Computed values

| crystal | space group | case | theory | remark | result |
|---|---|---|---|---|---|
| Cs2Sr2AsBi | P4mm | Sn_Bi, 1/4 substitution | DFT (PBEsol) | - | net magnetic moment of the simulation cell (spin only) 1 Bohr magnetons; largest single-site spin moment (m_max) 0.394 Bohr magnetons |
| ZnMn3O7 | R-3 | V_O× (next to 3 Mn), periodic cell with 44 atoms | r2SCAN meta-GGA | not the ground state | net magnetic moment of the simulation cell (spin only) 38 Bohr magnetons; largest single-site spin moment (m_max) 3.250 Bohr magnetons |
| w-aluminum nitride | - | Nb_Al, 1/24 substitution | r2SCAN meta-GGA | - | net magnetic moment of the simulation cell (spin only) 2 Bohr magnetons |
| InGa6As7 | R3m | V_Ga× (site 1 of 6), periodic cell with 42 atoms | DFT-LDA | doubtful: the moment doesn't fit the electron count, so bands are partly filled on this k-mesh | net magnetic moment of the simulation cell (spin only) 0.617 Bohr magnetons; largest single-site spin moment (m_max) 0.083 Bohr magnetons |
| HfTi3O8 | Cm | V_Ti× (site 2 of 3), periodic cell with 36 atoms | DFT (PBEsol) | - | net magnetic moment of the simulation cell (spin only) 4 Bohr magnetons; largest single-site spin moment (m_max) 0.820 Bohr magnetons |
| InGaSTe | P-6m2 | Sb substituting for Te, 1 in 8 | DFT-LDA | doubtful: the moment doesn't fit the electron count, so bands are partly filled on this k-mesh | net magnetic moment of the simulation cell (spin only) 0.642 Bohr magnetons; largest single-site spin moment (m_max) 0.242 Bohr magnetons |
| Ti3SiO8 | Cm | V_O× (site 6 of 8), periodic cell with 36 atoms | DFT (PBEsol) | - | net magnetic moment of the simulation cell (spin only) 2 Bohr magnetons; largest single-site spin moment (m_max) 0.289 Bohr magnetons |
| Ba2LaRuO6 | R-3 | W_Ru, 1/4 substitution | r2SCAN+rVV10 | not the ground state | net magnetic moment of the simulation cell (spin only) 8 Bohr magnetons; largest single-site spin moment (m_max) 1.644 Bohr magnetons |
| La2GeI2 | R-3m | Te_I, Te doping level: 12.5% | DFT-LDA | doubtful: the moment doesn't fit the electron count, so bands are partly filled on this k-mesh | net magnetic moment of the simulation cell (spin only) 0.556 Bohr magnetons; largest single-site spin moment (m_max) 0.186 Bohr magnetons |
| cotunnite HfO2 | Pnma | Gd substituting for Hf, 25% Gd | TM | - | net magnetic moment of the simulation cell (spin only) 6 Bohr magnetons; largest single-site spin moment (m_max) 6.707 Bohr magnetons |
| chalcopyrite silver indium diselenide | - | Ti_In, 1/8 substitution | r2SCAN meta-GGA | - | net magnetic moment of the simulation cell (spin only) 0.922 Bohr magnetons; largest single-site spin moment (m_max) 0.795 Bohr magnetons |
| stannite Cu2CdSiTe4 | I-42m | Br substituting for Te, 1 in 16 | r2SCAN meta-GGA | - | net magnetic moment of the simulation cell (spin only) 1 Bohr magnetons; largest single-site spin moment (m_max) 0.301 Bohr magnetons |
| tetragonal silver thiogallate | - | Mo_Ga, 1/10 substitution | DFT-LDA | - | net magnetic moment of the simulation cell (spin only) 1 Bohr magnetons; largest single-site spin moment (m_max) 0.696 Bohr magnetons |
| Li2MnTeO6 | R3 | vanadium substitutional on tellurium, 1/4 substitution | r2SCAN meta-GGA | - | net magnetic moment of the simulation cell (spin only) 11 Bohr magnetons; largest single-site spin moment (m_max) 2.608 Bohr magnetons |
| alpha-PbO2-type germania | Pbcn | vanadium substitutional on germanium, 1/8 substitution | r2SCAN meta-GGA | - | net magnetic moment of the simulation cell (spin only) 1 Bohr magnetons; largest single-site spin moment (m_max) 0.853 Bohr magnetons |
| ScZn2BiO6 | R3 | neutral Sc-on-Zn antisite (site 1 of 2), 40-atom cell | r2SCAN+rVV10 | - | net magnetic moment of the simulation cell (spin only) 1 Bohr magnetons; largest single-site spin moment (m_max) 0.178 Bohr magnetons |
| LiZn2GaO4 | I-42m | Cu_Zn, 1/8 substitution | optB88-vdW | - | net magnetic moment of the simulation cell (spin only) 1 Bohr magnetons; largest single-site spin moment (m_max) 0.562 Bohr magnetons |
| RbGeBr2I | P21/m | I_Ge×, periodic cell with 30 atoms | r2SCAN meta-GGA | - | net magnetic moment of the simulation cell (spin only) 1 Bohr magnetons; largest single-site spin moment (m_max) 0.203 Bohr magnetons |
| Bi4Si3O12 | I-43d | Ir substituting for Si, 1 in 6 | DFT (PBEsol) | - | net magnetic moment of the simulation cell (spin only) 3 Bohr magnetons; largest single-site spin moment (m_max) 1.639 Bohr magnetons |
| CsLaTe2 | R-3m | V_La×, periodic cell with 28 atoms | AM05 | - | net magnetic moment of the simulation cell (spin only) 2.998 Bohr magnetons; largest single-site spin moment (m_max) 0.205 Bohr magnetons |
| Ca4Bi2O | I4/mmm | V_Ca× (10-fold site), periodic cell with 35 atoms | rMS-RPBEl | doubtful: the moment doesn't fit the electron count, so bands are partly filled on this k-mesh | net magnetic moment of the simulation cell (spin only) 0.531 Bohr magnetons; largest single-site spin moment (m_max) 0.038 Bohr magnetons |
| Cs3PdH5 | P4/mbm | Cu_i×, periodic cell with 36 atoms | r2SCAN+rVV10 | - | net magnetic moment of the simulation cell (spin only) 1 Bohr magnetons; largest single-site spin moment (m_max) 0.151 Bohr magnetons |
| L12 VPt3 | - | Mg_Pt, Mg doping level: 4.17% | HSE06 hybrid DFT | doubtful: the k-mesh, or the interpolation on it, may be too coarse | net magnetic moment of the simulation cell (spin only) 12.86 Bohr magnetons |
| Cd7S4Se3 | R3 | P substituting for S (site 1 of 2), 1 in 8 | DFT (PBEsol) | doubtful | net magnetic moment of the simulation cell (spin only) 0.159 Bohr magnetons; largest single-site spin moment (m_max) 0.028 Bohr magnetons |
| Rb6HgS4 | P63mc | P_S (8-fold site), 1/16 substitution | r2SCAN+rVV10 | - | net magnetic moment of the simulation cell (spin only) 1 Bohr magnetons; largest single-site spin moment (m_max) 0.495 Bohr magnetons |
| In5GaP5Sb | Pmm2 | V_In× (site 5 of 5), periodic cell with 24 atoms | r2SCAN+D3(BJ)-ATM | doubtful: the moment doesn't fit the electron count, so bands are partly filled on this k-mesh | net magnetic moment of the simulation cell (spin only) 1.22 Bohr magnetons; largest single-site spin moment (m_max) 0.372 Bohr magnetons |
| LaSbO4 | C2/c | P substituting for O (4-fold site), 1 in 16 | r2SCAN meta-GGA | - | net magnetic moment of the simulation cell (spin only) 1 Bohr magnetons; largest single-site spin moment (m_max) 0.474 Bohr magnetons |
| Cs2PtP2 | C2/c | C_P, 1/12 substitution | DFT (PBEsol) | - | net magnetic moment of the simulation cell (spin only) 1 Bohr magnetons; largest single-site spin moment (m_max) 0.165 Bohr magnetons |
| Gd2SiO5 | P21/c | As substituting for Si, 1 in 4 | BEEF-vdW | - | net magnetic moment of the simulation cell (spin only) 57 Bohr magnetons; largest single-site spin moment (m_max) 6.771 Bohr magnetons |
| orthorhombic magnesium silicon nitride | - | Re_Mg, Re doping level: 12.5% | r2SCAN meta-GGA | - | net magnetic moment of the simulation cell (spin only) 1 Bohr magnetons |
| Cd4MnSe4Te | I-4 | As_Te, 1/4 substitution | r2SCAN meta-GGA | - | net magnetic moment of the simulation cell (spin only) 19 Bohr magnetons; largest single-site spin moment (m_max) 4.397 Bohr magnetons |
| Mg3S2Se | Immm | P substituting for S, 1 in 18 | r2SCAN+D3(BJ)-ATM | - | net magnetic moment of the simulation cell (spin only) 1 Bohr magnetons; largest single-site spin moment (m_max) 0.410 Bohr magnetons |